Hf$_{2}$ZrNb$_{2}$S$_{10}$ in P3m1, neutral $\mathrm{v_{S}}$ (site 9 of 10), calculated in a cell of 45 atoms by HISS => near-Fermi-level density of states (DOS, window half-width ≈ 0.4 eV) 0.210 states/eV per atom
ordered GaTe$_{0.5}$Se$_{0.375}$S$_{0.125}$ in P1, $\mathrm{I_{Se}}$ (site 2 of 3), 1 of 6 replaced by OFR2 (remark: doubtful: it includes the strain energy of another functional's geometry) => substitution energy E$_{sub}$ 1.20 eV
ScSbO4 in P21/c, (001) surface, 13.2 Å film by HISS => calculated minimum vertical band gap 4.787 eV
Ba2CaPt7B2 in C2/m, neutral Ca-on-Pt antisite (13-fold site), 36-atom cell, from the pure elements by r2SCAN-L (remark: doubtful: it includes the strain energy of another functional's geometry) => ΔE$_{f}$ 1.94 eV
PtAuSn4 in P4/mmm, (101) surface, 11.4 Å film by r2SCAN => calculated energy band gap 0.00 eV
Li5AuO4 in C2/m, P substituting for O, 1 in 16 by BEEF-vdW => total magnetic moment per cell 1 μ_B, largest on-site spin moment 0.338 μ_B
Sc$_{8}$CAs$_{3}$S$_{3}$ in R$\bar{3}$m, $\mathrm{Ge_{As}}$, 1 of 6 replaced by PET-OMat-S (machine-learned potential) => substitution energy E$_{sub}$ 1.26 eV
CaY$_{2}$ZrP$_{4}$ in P2/m, $\mathrm{Nb_{Zr}}$, 1 of 4 replaced by HSE06 => near-Fermi-level density of states (DOS, window half-width ≈ 0.4 eV) 0.126 states/eV per atom
Sc$_{2}$MnTeO$_{8}$ in Cmmm, $\mathrm{Se_{Te}}$, 1 of 4 replaced by r2SCAN+rVV10 => total magnetic moment per cell 12 μ_B, largest on-site spin moment 2.642 μ_B
SrMgIrO$_{6}$ in P312, neutral $\mathrm{Mg_{i}}$, relative to the pure elements, supercell of 27 atoms by HSE06 (remark: doubtful: it includes the strain energy of another functional's geometry) => ΔE$_{f}$ -6.40 eV
SnSTe in Pmc2$_{1}$ by r2SCAN => near-Fermi-level density of states (DOS, window half-width ≈ 0.4 eV) 0.171 states/eV per atom
Fe$_{2}$PtPdNi$_{2}$(101) surface in P4/mmm, 10.2 Å thin film by PET-OMat-S (machine-learned potential) => surface energy γ 2.00 J/m²